Computed values

KSnSb (P63mc) (temperature: 600, bands: hse06, carriers: electrons, doping: 19) was studied in strained cells' levels (r2SCAN, without spin-orbit coupling), where its electron deformation potential equals 2.3 eV. The (001) surface of Er4Pt3Ga (Pmm2) was studied in DFT-r2SCAN, where its specific surface energy equals 1.06 J/m². Within r2SCAN+U, triclinic V2W2O11 (P-1) (remark: without LO-TO splitting) is found to have a maximum zone-center phonon frequency (no LO-TO splitting) of 1077 cm⁻¹. The (010) surface of orthorhombic TaMoNiB2 (Imm2) (treated as non-magnetic) was studied in DFT-r2SCAN, where its specific surface energy equals 3.21 J/m². Within DFT-r2SCAN, cubic ThFe4Sb12 (Im-3) is found to have a ρ_calc of 8.43 g cm⁻³, a decomposition energy (negative if stable) of 66 meV per atom and a cohesion energy of 3.34 eV atom⁻¹. Within DFT-HSE06, monoclinic Ca3MgTa2N6 (C2/m) is found to have a calculated smallest valence-to-conduction band separation at the same k-point of 2.32 eV. Within DFT-r2SCAN, cubic zinc orthotellurate (Ia-3) is found to have a ρ_calc of 6.28 g cm⁻³, a decomposition energy (negative if stable) of 44 meV per atom and a cohesion energy of 3.80 eV atom⁻¹. Within DFT-r2SCAN, orthorhombic CaLaAgSeS2 (Imm2) is found to have a net magnetization of 0.00 μB/atom. rhombohedral boron subphosphide (R-3m) (temperature: 300, grain: 2, mass of: P, mass: 10.8) was studied in Boltzmann equation in the hybrid HSE06, with P's mass set to 10.8, where its mean LTC at 300 K and 2 nm grain size from BTE calculations with the HSE06 hybrid functional after changing one element's atomic mass equals 3.06 W/(m·K). tetragonal strontium digermanide (I4_1/amd) was studied in DFT-r2SCAN, where its bulk modulus B equals 48 GPa. The (011) surface of orthorhombic CdAlSiAs3 (C222_1) was studied in DFT-r2SCAN, where its specific surface energy equals 0.70 J/m². Within DFT-HSE06, tetragonal Al2GeSe (I-42d) is found to have a Nv*K* for holes (HSE06) of 6.2, a HSE06 hole effective mass along the lightest direction of 0.56 m₀, a largest principal hole effective mass (HSE06) of 0.83 m₀, a minimum vertical separation between the two highest valence bands near the VBM (HSE06) of 0.03 eV, an assured hole Fermi surface complexity factor (HSE06) of 1.9 and an assured HSE06 hole DOS effective mass of 1.48 m₀. monoclinic Cu2Mn3S4 (Cc) was studied in DFT-HSE06, where its calculated Eg equals 2.29 eV. orthorhombic ZnBe2O3 (Cmc2_1) (temperature: 300) was studied in DFT-r2SCAN, where its r2SCAN BTE lattice thermal conductivity along c at 300 K equals 34.70 W/(m·K) and its increase in κL from natural abundance to isotopically pure at 300 K in r2SCAN equals 4.0 %. Within DFT-HSE06, monoclinic CsAgSnTe3 (C2/c) is found to have a calculated Eg of 0.74 eV. Within r2SCAN+U, monoclinic V2P2O7 (P2_1/c) is found to have a shear modulus μ of 69 GPa and a Young's modulus of 176 GPa. rhombohedral Y4As3 (R-3m) was studied in linear response in r2SCAN, where its λ equals 0.24. HgNiMn2O6 (C2/m) was studied in r2SCAN+U (remark: the magnetic order is undecided), where its highest magnetic moment on any atom equals 2.63 μ_B, its μ_0M_s equals 0.36 T and its energy by which FM order is favored over the best competing order equals -21 meV per magnetic atom. Within DFT-HSE06, monoclinic La3CuO6 (P2/m) is found to have a HSE06 lattice thermal conductivity in the a direction at 300 K from the phonon BTE of 5.37 W/(m·K), a HSE06 phonon thermal conductivity in the b direction at 300 K from Boltzmann transport theory of 5.19 W/(m·K), a HSE06 lattice thermal conductivity κ_lat in the c direction at 300 K from the phonon Boltzmann equation of 4.41 W/(m·K), a Λ50 at 300 K (phonon BTE, HSE06) of 21.3 nm, an average isotopically pure lattice thermal conductivity at 300 K (BTE, HSE06) of 4.94 W/(m·K) and a fraction of the scattering of heat-carrying phonons arising from four-phonon (4ph) processes in an HSE06 Boltzmann transport calculation at 300 K of 8.0 %. Within isotropic Eliashberg theory in PBEsol, tetragonal NbTcN (P4/nmm) is found to have an isotropic Eliashberg Tc of 3.7 K. orthorhombic BaSn2O5 (Pbam) was studied in QSGW, where its minimum vertical gap Eg,dir in qsGW equals 5.32 eV. Within r2SCAN+rVV10, Rb2MgI4 (Pnma) (no spin) is found to have a ρ_calc of 3.72 g cm⁻³ and a cohesion energy of 2.80 eV atom⁻¹. Within r2SCAN+rVV10, orthorhombic CsLa2Ag3Te5 (Cmcm) is found to have a net magnetization of 0.00 μB/atom. Within DFT-r2SCAN, the (100) surface of SnAs2 (Pbam) is found to have a specific surface energy of 0.06 J/m². Within DFT-r2SCAN, tetragonal PtInTaO6 (P4_2nm) is found to have a calculated Eg of 1.69 eV. layered LiTiO2 was studied in r2SCAN, harmonic, where its r²SCAN minimum phonon frequency (negative if imaginary, otherwise set to 0) equals -327 cm⁻¹. Within DFT-r2SCAN, orthorhombic YSb3Te7Se2 (C222_1) is found to have a net magnetization of 0.00 μB/atom. monoclinic SrY2Te4 (P2/m) was studied in r2SCAN+rVV10, where its ρ_calc equals 5.06 g cm⁻³, its decomposition energy (negative if stable) equals 17 meV per atom and its cohesion energy equals 4.72 eV atom⁻¹. orthorhombic PbMg4GeV2O12 (I2_12_12_1) was studied in DFT-r2SCAN, where its cell volume per atom equals 11.8 Å3/atom. Within DFT-r2SCAN, Ba3Y4O9 (P6322) is found to have a net magnetization of 0.00 μB/atom. InGaS2 (P63mc) was studied in DFT-HSE06, where its smallest HSE06 direct gap between the first and second conduction bands near the band edge (up to 5 eV) equals 0.51 eV and its HSE06-calculated limited DOS effective mass of electrons equals 0.20 m₀. Within DFT-HSE06, TiO2-II (Pbcn) (remark: without LO-TO splitting) is found to have a maximum zone-center phonon frequency (no LO-TO splitting) of 841 cm⁻¹. As measured, TiO2 (rutile, P42/mnm) has a highest zone-centre phonon of 24.78 THz (B2g mode, Raman scattering).